Calculated properties

Formula; Symmetry; Case; experiment; Theory; Remark; Result
MgZrRhIn intermetallic; F4̄3m, cubic; point defect Ta_Zr, site fraction 1/16; -; SOGGA; -; "calculated largest energy gap near the Fermi level 0.433 eV; calculated electronic gap between occupied and empty levels 0.000 eV"
LiNbO3-type MgTiO3; R3c; -; MgTiO3 (R-3): formation enthalpy -1576.2 kJ/mol; RPA@r2SCAN; -; heat of formation -3.17 eV/atom
ZrTiGeSi₃(100) slab; C2, monoclinic; 8.7 Å thin film; -; MACE-MPA-0 (machine-learned potential); -; surface energy γ 1.53 J m⁻²
B2 PdCu; Pm3̄m, cubic; point defect Ga_Cu, 12.5% Ga substitution; -; HLE17; -; density of states within about 0.4 eV of the Fermi energy 0.201 states/eV per atom
Sr₂Rh₄Sn₃Bi intermetallic; P4̄m2, tetragonal; neutral point defect V_Sn (5-fold site), calculated in a cell of 30 atoms; -; HSEsol; -; density of states within about 0.4 eV of the Fermi energy 0.407 states/eV per atom
Fe₄Pd₄Ni intermetallic; I4/mmm, tetragonal; (110) slab, 11.4 Å thin film; -; EAM (force field); -; surface energy γ 1.71 J m⁻²
Cs2PoI6; Fm-3m; (111) surface, 20.3 Å film; -; HSEsol; -; calculated band gap E_g 2.49 eV
ordered Hf₀.₇₅Ti₀.₂₅O₂; Immm, orthorhombic; -; -; PBE0; -; calculated band gap E_g 5.08 eV
Ta2AlC MAX phase; P63/mmc; Co substituting for Ta, 1 in 16; -; MS0; -; density of states within about 0.4 eV of the Fermi energy 0.384 states/eV per atom
Ba₂Pt₄InSn intermetallic; P3̄m1, trigonal; (101̄0) slab, 8.0 Å thin film; -; r2SCAN meta-GGA; -; surface energy γ 1.14 J m⁻²
TaWSe₄ (tantalum tungsten selenide); Pmma, orthorhombic; neutral point defect V_W, 24-atom cell, μ_i = μ_i(pure element); -; rev-vdW-DF2; doubtful: it includes the strain energy of another functional's geometry; formation enthalpy 3.22 eV
TiCoSi (titanium cobalt silicide); P4/nmm, tetragonal; neutral point defect Ti_Si, 24-atom cell, μ_i = μ_i(pure element); -; r2SCAN meta-GGA; -; formation enthalpy 3.04 eV
Sr₄IrPd intermetallic; C2/c, monoclinic; -; -; DFT (PBEsol); -; θ_D from the mean sound velocity 140.3 K
Al₇P₆As; Imm2, orthorhombic; neutral point defect V_Al (site 2 of 4), 28-atom cell, μ_i = μ_i(pure element); -; DFT-LDA; doubtful: it includes the strain energy of another functional's geometry; formation enthalpy 5.22 eV
CsPbAs (cesium lead arsenide); R3m, rhombohedral; (010) slab, 15.3 Å thin film; -; HISS; -; calculated minimum direct energy gap 1.063 eV
Ru₃NiAl₆ intermetallic; Amm2, orthorhombic; -; -; DFT (PBEsol); -; bulk modulus K 179 GPa